DFT results

the gas-phase dissociative ionization e⁻ + RuMe(CO) → RuMe⁺ + CO + 2 e⁻ / r2SCAN-D4//ωB97X-D3(BJ) (remark: not checked against measurements; a ground state's spin is unsure) / thermodynamic threshold (T = 0 K) 9.91 eV
reaction of H2O with SiBr(SiH3)3 in water to give HBr and Si(OH)(SiH3)3, undissociated molecules at 1 mol/L in pure water, no explicit solvent / r2SCAN-D4/SMD//B3LYP-D4 (remark: checked against only a few measurements) / free energy of reaction ΔG_r (T = 25 °C) 24.9 kJ/mol
amorphous Al2O3 with 7.2 OH/nm², reaction [C2H5O]* + Hf(NMe2)4 → NMe2* + [C2H5O]Hf(NMe2)3 (Hf(NMe2)4 = tetrakis(dimethylamido)hafnium) at a full inhibitor layer of ethanol (bound by EtOH + OH* → C2H5O* + H2O; 5.4 per nm²), less one molecule per cell,, 1.11 nm² cell / HSE06-D3(BJ)//r2SCAN+rVV10 (remark: not checked against measurements; one patch of a glass that a learned potential made; the separated products may be too high; the slab has a lower form) / overall reaction energy, separated reactants to separated products -0.09 eV
InGaZnO4 [P2/m], Sn on In's site next to a vacancy of Ga, Ga and Zn ordered in rows, charge -1, spin 1/2, on the In site with 6 O at a mean 2.19 Å, about C1 symmetry, nucleus: Sn with 6 O at 2.01 to 2.14 Å, part of the defect, 4.86 Å from the atom with the most spin / DFT-HSE06 (remark: the isotropic part lacks core polarization) / smallest-magnitude principal value of the ¹¹⁹Sn hyperfine tensor 9.14 MHz / A(¹¹⁹Sn) principal value (middle in magnitude) 10.3 MHz / largest-magnitude principal value of the ¹¹⁹Sn hyperfine tensor 10.4 MHz
amorphous SiO2 with 4.1 OH groups/nm², surface O atom (bonded to Si, and to Ga of the adsorbate; 1.2 Å below the adsorbate-free surface's top heavy atom; one of 2 alike) beside the adsorbed product of the step O-H* + O-GaMe2* → (O)2GaMe* + CH4 (earlier: GaMe3 binds at O-H and loses Me as CH4), coverage 0.69 per nm² / PBEsol ΔSCF on r2SCAN+rVV10 geometries (remark: its lab check passed, but had no case like this; one small patch, and a learned potential made the glass; the surface is metastable, as it has a lower form; the product may have lower forms) / O 1s core ionization energy (relative to the vacuum level of the surface with no adsorbate, calibrated using one experimental peak) 537.09 eV / O 1s relative binding energy (substrate line set to zero) -1.07 eV
a single Co adatom at an A step (with a square microfacet) of Ni(111) / transition-state theory on r2SCAN+rVV10 with RPBE's prefactor (remark: this method missed its lab check on barriers; only a scale, as the barrier is under 3 kT) / terrace hopping rate per path at 25 °C 4.1e+11 s⁻¹ / terrace hopping rate per path at 100 °C 5.8e+11 s⁻¹ / terrace hopping rate per path at 250 °C 8.8e+11 s⁻¹ / terrace hopping rate per path at 400 °C 1.1e+12 s⁻¹
bixbyite In2O3, point defect Ca_{In}, charge +1, spin 1, on the In site with 6 O at a mean 2.18 Å, about Ci symmetry, nucleus: In with 6 O at 2.11 to 2.24 Å, 2.23 Å from the atom with the most spin, mean of 2 alike / DFT-HSE06 (remark: a lower, rearranged state exists) / indium-115 quadrupole coupling constant eQV_zz/h 179 MHz / η_Q 0.40 / spin density integrated over the atom's Voronoi cell -0.006 electrons / s-orbital spin population in the atom's PAW sphere -0.003 electrons / N_p↑ − N_p↓ in the atom's PAW sphere -0.005 electrons / d contribution to the site's PAW-sphere spin magnetisation -0.001 electrons
reaction Al(N(CH3)2)(Cp)* → Al(Cp)* + N(CH3)2* on Al-terminated Al3Ta(110) / harmonic transition-state theory on rev-vdW-DF2 (remark: this method missed its lab check on barriers) / log10 of the forward rate constant in s⁻¹ at 200 °C 1.5 / log10 of the forward rate constant in s⁻¹ at 300 °C 3.5 / log10 of the forward rate constant in s⁻¹ at 400 °C 5.0 / log₁₀(k_−1/s⁻¹), reverse step, per site with θ = 1 for each reacting adsorbate, T = 300 °C 6.8
hydroxylated monoclinic HfO2(-111), with 2.3 terminal OH and 2.3 bridging OH per nm², surface Hf atom (bonded to 6 O, and to N of the adsorbate; 1.5 Å below the adsorbate-free surface's top heavy atom; one of 2 alike) beside intact adsorbed SiH2(NHtBu)2, coverage 0.76 per nm² / HSE06 ΔSCF on r2SCAN+rVV10 geometries (remark: its lab check passed, but had no case like this; its calibration, in a metal, may not carry over; less sure for a transition metal in a compound) / Hf 4f7/2 core ionization energy (relative to the vacuum level of the surface with no adsorbate, calibrated using one experimental peak) 21.26 eV
reaction cyclo[C(C(C)(CH))CHCHC(CH2)CHCH]* → cyclo[C(CC)CHCHC(CH2)CHCH]* + CH* on Ru(0001) / RPBE//rev-vdW-DF2 (remark: not checked against measurements) / reaction energy at infinite separation of the adsorbed species -0.18 eV
the aqueous oxidation of the Ge-Te bond of GeH2(OH)-TeGeH3 (a cluster model of GeTe) by H2O2, 3 further explicit waters, etchant at 1 mol/L, multistep oxidation / LC-ωPBE-D3(BJ)/SMD//B3LYP-D4 (remark: this method missed its lab check) / fourth transition-state free energy with respect to infinitely separated reactants (2 hydrogen transfers, 25 °C) -129.5 kJ/mol / Gibbs energy of the fourth intermediate relative to the separated reactants (with the bond whole after the oxidant has split, 25 °C) -144.9 kJ/mol / Gibbs energy of the fifth transition state relative to the separated reactants (Ge-O forms, Ge-Te breaks and Te-O breaks, 25 °C) -115.5 kJ/mol / ΔG(separated reactants → product complex) at 25 °C -220.4 kJ/mol
SiH3SiH2SiH2 adsorbed on the Si-terminated CoSi2(111) surface precovered with 16.1 Si atoms/nm², 1.12 nm² cell / RPBE//rev-vdW-DF2 (remark: the same calculation in rev-vdW-DF2 missed its lab check on clean surfaces; a pose with a barely broken bond is lower; an adsorbed state may be short-lived) / change in E_ads with respect to the pristine surface (positive = less strongly bound) 0.07 eV
β-Si3N4, point defect Cr_{i} / r2SCAN with HSE06 band edges (remark: a lower state may be missing; such peaks were too low in GaN) / luminescence band maximum for radiative capture of an electron by the defect with charge +2 3.09 eV
H2S adsorbed on bare zinc-blende ZnS(110), coverage 0.82 per nm², intact / r2SCAN+rVV10 in VASP (remark: this method missed its lab check) / adsorption energy E_ads (negative = exothermic) -0.85 eV
gas-phase reaction InMe2(NiPr2) → InHMe2 + iPrN=CMe2 / ωB97M-V//PBE0-D3(BJ) (remark: not checked against measurements) / 298 K reaction enthalpy 84.4 kJ/mol / free energy change ΔG for the reaction at 298 K, 1 bar 27 kJ/mol / free energy change ΔG for the reaction at 500 K, 1 bar -13 kJ/mol / free energy change ΔG for the reaction at 700 K, 1 bar -53 kJ/mol
polar orthorhombic (Pca21) Hf0.5Zr0.5O2 with N on 1.56% of the anion sites and F on 1.56% of the anion sites, stress-free, one quasi-random Hf16Zr16O62NF cell / DFT (LDA) (remark: not checked against measurements) / direction-averaged optical permittivity 5.35
cation-terminated In0.5Ga0.5As(001) capped with Al2O3, O atom (bonded to 3 Al at 1.78 to 1.91 Å; 2.8 Å from the defect's centre; 4.1 Å into the amorphous Al2O3 from the interface) at an O vacancy (charge +2; 5.8 Å into the amorphous Al2O3 from the interface) in a stack / DFT-HSE06 (remark: one small model of the interface; the alloy is an ordered stand-in; atoms move off their sites) / q_O (IAO, ground state) -0.90 e
interstitial O in non-crystalline In-Ga oxide of metal ratio In:Ga = 1:2, at a site where it rests at charge 0 as a peroxide ion, with O bonded to Ga at 1.82 Å, and O bonded to Ga at 1.81 Å, Ga at 2.22 Å / HISS (remark: a learned potential made the glass; not checked against measurements, and a related check on crystals missed; one site in one model; includes a lasting rearrangement of the glass) / E_c − ε(0/−2) 1.99 eV / ε(0/−2) − E_v 1.89 eV
gas-phase reaction RuF4 → RuF3 + F / ωB97M(2)//PBE0-D3(BJ) (remark: not checked against measurements) / ΔH_r(T = 298 K) 336.3 kJ/mol
BP [#216], non-dissociated 60° dislocation, Burgers vector 1/2⟨110⟩, line along ⟨110⟩, glide plane (111), core structure: glide set, with a 5/7 ring and a single period, dipole array with cores 16 Å apart / DFT-r2SCAN (remark: not checked against measurements; the cell has little or no gap, so it may not be converged) / dislocation core energy per unit length (core radius r_c = b), average of the B and P cores 0.696 eV/Å / E/L (core + elastic), B/P core average 2.073 eV/Å
the gas-phase reaction SiCl3OCH3 → SiHCl3 + HCHO / RPBE//PBE0-D3(BJ) / ΔH_r(T = 298 K) 152.8 kJ/mol
gaseous Mn(CO)3⁻, triplet, anion of: tricarbonylmanganese / B2GP-PLYP-D3(BJ)//ωB97X-D3(BJ) (remark: the singlet is spin-contaminated, so the true gap may differ much; a ground state's spin is unsure) / singlet–triplet electronic energy gap (E_S − E_T) -0.24 eV
adsorbed Mo(NH3)F5 on β-phase Mo2N(001) with a mixed Mo–N termination / rev-vdW-DF2 (remark: this method missed its lab check) / formation energy taking Mo(s), HF(g), NH3(g) and H2(g) as the reference states -5.89 eV
COS adsorbed on bare Mo(110), coverage 0.89 per nm², intact / rev-vdW-DF2 (remark: partly dissociated, with a bond stretched by over 18%; at best metastable, as a reacted form is lower in r2SCAN+rVV10) / length of the shortest adsorbate-to-surface C-Mo bond 2.11 angstrom